Calculated properties

Calculations on I4/m Ti5Te4(100) on P-3m1 PtSe2(0001) with r2SCAN+rVV10 yield a work of separation (WoS) of 0.29 J m⁻², a shortest film–substrate distance of 2.72 Å and a contact potential difference V$_{CPD}$ of -1.19 eV.
With r2SCAN+rVV10, we obtain for a film of orthorhombic Te$_{2}$SO$_{7}$(010) on tetragonal CdZnTe$_{2}$(001) [zincblende (100)] a work of separation (WoS) of 0.18 J m⁻², a shortest film–substrate distance of 2.68 Å and an interface dipole of -0.38 eV.
With r2SCAN+rVV10, we obtain for a film of defect chalcopyrite ZnIn$_{2}$Se$_{4}$(100) on orthorhombic BaTiO$_{3}$(100) a work of separation (WoS) of 0.31 J m⁻², a shortest film–substrate distance of 2.81 Å and an interface dipole of -0.52 eV.
Calculations on R3m InSe(0001) on I41/a SrWO4(112) with r2SCAN+rVV10 yield a work of separation (WoS) of 0.31 J m⁻², a shortest film–substrate distance of 2.89 Å and an interface dipole of -0.14 eV.
Calculations on a film of L12 CuAu$_{3}$(100) on rhombohedral InSe(0001) with r2SCAN+rVV10 (remark: this method failed a lab check: work of separation) yield a work of separation (WoS) of 0.70 J m⁻².
With r2SCAN+rVV10, we obtain for a film of zinc-blende BeTe(110) on tetragonal CuGaSe$_{2}$(110), lattice match 3 an interfacial separation energy per unit area of 0.10 J m⁻², a shortest cross-interface distance d$_{min}$ of 2.23 Å and an interface dipole of -0.20 eV.
Calculations on a film of cubic TiC(100) on trigonal ZrS$_{2}$(0001) with r2SCAN+rVV10 (remark: this method failed a lab check: work of separation) yield a work of separation (WoS) of 0.60 J m⁻².
Calculations on Ir(111) on TiSi2(111) (C54 structure) with r2SCAN+rVV10 (remark: this method failed its lab check) yield an interfacial cleavage energy of 4.29 J m⁻², a W$_{adh}$ (upper limit 2 × metal surface energy) of 4.29 J m⁻² and an equilibrium wetting angle θ$_{eq}$ of 62 deg.
With r2SCAN+rVV10, we obtain for bilayer NbSe$_{2}$Cl$_{2}$ (remark: this method failed a lab check: work of separation) a reversible work of separation per unit interface area of 0.233 J m⁻².
Calculations on the In(101)/Sr-ended SrMoO$_{3}$(001) (cubic perovskite structure) interface with r2SCAN+rVV10 yield an interfacial cleavage energy of 0.83 J m⁻², a W$_{adh}$ (upper limit 2 × metal surface energy) of 0.83 J m⁻² and an equilibrium wetting angle θ$_{eq}$ of 53 deg.
With r2SCAN+rVV10, we obtain for a film of orthorhombic SrRuO$_{3}$(010) on TiO$_{2}$(112) [I4$_{1}$/amd] (remark: this method failed a lab check: work of separation) a work of separation (WoS) of 1.59 J m⁻².
With r2SCAN+rVV10, we obtain for the Cu$_{3}$Au(111)/Ti-ended Ti$_{2}$SnC(0001) (211 MAX structure) interface an interfacial cleavage energy of 4.11 J m⁻², a W$_{adh}$ (upper limit 2 × metal surface energy) of 3.26 J m⁻², an equilibrium wetting angle θ$_{eq}$ of 0 deg and an interface spacing of 2.27 Å.
With r2SCAN+rVV10, we obtain for a film of tetragonal NdOBr(001) on Ruddlesden-Popper Ba$_{2}$ZrS$_{4}$(001) a work of separation (WoS) of 0.24 J m⁻², a shortest film–substrate distance of 3.34 Å and an interface dipole of 0.03 eV.
With r2SCAN+rVV10, we obtain for a film of tetragonal BaNb$_{7}$O$_{9}$(001) on L21 Co$_{2}$FeAl(100) a work of separation (WoS) of 2.13 J m⁻², a shortest film–substrate distance of 1.97 Å and a contact potential difference V$_{CPD}$ of -1.22 eV.
Calculations on bilayer Re$_{3}$Se$_{4}$Cl with r2SCAN+rVV10 yield a reversible work of separation per unit interface area of 0.35 J m⁻², a shear stiffness per unit area of 19.8 GPa/nm and a vertical separation Δz from the lower layer's top atom to the upper layer's bottom atom of 0.201 Å.
With r2SCAN+rVV10, we obtain for a film of cubic Ir(100) on bcc Li(100) a work of separation (WoS) of 3.92 J m⁻², a shortest film–substrate distance of 2.59 Å and a contact potential difference V$_{CPD}$ of 2.62 eV.
Calculations on the Na(110)/V-ended V$_{2}$AlC(0001) (211 MAX structure) interface with r2SCAN+rVV10 yield an interfacial cleavage energy of 1.47 J m⁻², a W$_{adh}$ (upper limit 2 × metal surface energy) of 0.53 J m⁻², an equilibrium wetting angle θ$_{eq}$ of 0 deg and an interface spacing of 2.79 Å.
Calculations on a film of cubic TiRu(100) on β′-NbRu(101) with r2SCAN+rVV10 yield a work of separation (WoS) of 5.10 J m⁻², a shortest film–substrate distance of 2.63 Å and a contact potential difference V$_{CPD}$ of -0.57 eV.
With r2SCAN+rVV10, we obtain for a film of orthorhombic Sb$_{2}$Se$_{3}$(100) on cubic Li$_{2}$S(110) a work of separation (WoS) of 0.36 J m⁻², a shortest film–substrate distance of 2.63 Å and an interface dipole of 0.27 eV.
Calculations on a film of tetragonal GeO$_{2}$(100) on γ-Sr$_{2}$GeSe$_{4}$(010) with r2SCAN+rVV10 yield a work of separation (WoS) of 0.58 J m⁻², a shortest film–substrate distance of 2.37 Å and an interface dipole of 1.92 eV.
Calculations on a film of hexagonal AlB$_{2}$(0001) on hexagonal V$_{2}$AlC(0001) with r2SCAN+rVV10 yield a work of separation (WoS) of 5.53 J m⁻², a shortest film–substrate distance of 2.13 Å and a contact potential difference V$_{CPD}$ of 1.13 eV.
With r2SCAN+rVV10, we obtain for Fm-3m CaF2(110) on R-3 ZnPtF6(01-12) a work of separation (WoS) of 0.28 J m⁻², a shortest film–substrate distance of 2.37 Å and an interface dipole of 0.02 eV.
With r2SCAN+rVV10, we obtain for a film of tetragonal TeO$_{2}$(100) on rhombohedral RbDyS$_{2}$(11$\bar{2}$0) a work of separation (WoS) of 0.84 J m⁻², a shortest film–substrate distance of 2.14 Å and an interface dipole of 0.43 eV.
With r2SCAN+rVV10, we obtain for a film of hexagonal WB$_{2}$(0001) on hexagonal InGaO$_{3}$(0001) (remark: this method failed a lab check: work of separation) a work of separation (WoS) of 2.95 J m⁻².